Simulation summary

transfer of one H atom from adsorbed cyclo[CH₂CH₂CH₂CH₂CH] to the surface, giving cyclo[CH₂CH₂CH₂CHCH]*, on the aluminum-terminated (100) facet of NiAl
functional: rev-vdW-DF2
length of the breaking C-H bond in the transition state: 1.97 Å
modulus of the imaginary harmonic frequency of the transition structure on a rigid slab: 332 1/cm
total net Bader charge of the adsorbed species in the TS geometry: -0.89 e
ΔZPE‡ (forward): -0.14 eV

Ni(CH₂CHCH₂)₂* → Ni(CH₂CHCH₂)(CH₂CHCH)* + H* on the Al-terminated Ni₂Al₃(10-11) surface
functional: rev-vdW-DF2
length of the breaking C-H bond in the transition state: 1.60 Å
modulus of the imaginary harmonic frequency of the transition structure on a rigid slab: 1039 1/cm
total net Bader charge of the adsorbed species in the TS geometry: -3.47 e
ΔZPE‡ (forward): -0.18 eV

reaction Rh(EtCp)(chd)* → Rh(cyclo[CH2CHCHCHCHCH])(EtCp)* + H* on Rh(100), chd: 1,3-cyclohexadiene
functional: rev-vdW-DF2
remark: a lower path, on which other bonds change too, may exist
length of the breaking C-H bond in the transition state: 1.42 Å
modulus of the imaginary harmonic frequency of the transition structure on a rigid slab: 749 1/cm
total net Bader charge of the adsorbed species in the TS geometry: 0.07 e
ΔZPE‡ (forward): -0.12 eV

(CH₃)₃CNH₂* → CH₃C(CH₂)(CH₃)NH₂* + H* on Ru(0001) with 3.1 Me-amd per nm², 1.59 nm² cell, Me-amd: N,N'-dimethylacetamidinate
functional: rev-vdW-DF2
length of the breaking C-H bond in the transition state: 1.51 Å
modulus of the imaginary harmonic frequency of the transition structure on a rigid slab: 1000 1/cm
total net Bader charge of the adsorbed species in the TS geometry: -0.14 e
ΔZPE‡ (forward): -0.14 eV

reaction Ir(C2H4)2(Cp)* → Ir(cyclo[CCHCHCHCH])(C2H4)2* + H* on Ir(111) precovered with 1.2 (Cp) per nm², 1.61 nm² cell
functional: rev-vdW-DF2
length of the breaking C-H bond in the transition state: 1.46 Å
modulus of the imaginary harmonic frequency of the transition structure on a rigid slab: 680 1/cm
total net Bader charge of the adsorbed species in the TS geometry: 0.03 e
ΔZPE‡ (forward): -0.17 eV

step in which adsorbed CH₂C(O)CHCHCHCH and adsorbed O react to give adsorbed CH₂C(O)CHCHCHC and adsorbed OH on Pt(111)
functional: rev-vdW-DF2
length of the breaking C-H bond in the transition state: 1.36 Å
forming H-O bond distance at the TS: 1.28 Å
modulus of the imaginary harmonic frequency of the transition structure on a rigid slab: 1517 1/cm
total net Bader charge of the adsorbed species in the TS geometry: -0.82 e
ΔZPE‡ (forward): -0.14 eV

the reaction HCO* → CO* + H* on Al/Ru-terminated RuAl(110)
functional: rev-vdW-DF2
length of the breaking C-H bond in the transition state: 1.30 Å
modulus of the imaginary harmonic frequency of the transition structure on a rigid slab: 233 1/cm
total net Bader charge of the adsorbed species in the TS geometry: -0.82 e
ΔZPE‡ (forward): -0.12 eV

reaction Ni(CH2CHCH2)(Cp)* → Ni(cyclo[CCHCHCHCH])(CH2CHCH2)* + H* on Ni-terminated δ-Ni2Si(100) (axes b < a < c) precovered with 1.9 CH2CHCH2 per nm², 1.05 nm² cell
functional: rev-vdW-DF2
remark: the barrier may be too high, as the path starts above the reactants' lowest state
length of the breaking C-H bond in the transition state: 1.63 Å
modulus of the imaginary harmonic frequency of the transition structure on a rigid slab: 811 1/cm
total net Bader charge of the adsorbed species in the TS geometry: -0.97 e
ΔZPE‡ (forward): -0.19 eV